DFT-PBEsol gives orthorhombic V4NiGa in Cmmm, No. 65 a volume of 12.6 Å³/atom.